Crystal; Case; Method; Remark; Nearest-neighbour distance from K [Å]
K atom inserted into amorphous ZrSiO4; charge +1 e, most stable site in each amorphous cell, cell-averaged; r2SCAN meta-GGA; "this method missed its lab check; a learned potential made the glass"; 2.62
an extra K atom in amorphous Na2Si2O5; charge +1, mean over cells' lowest sites; r2SCAN meta-GGA; "this method missed its lab check; a learned potential made the glass"; 2.67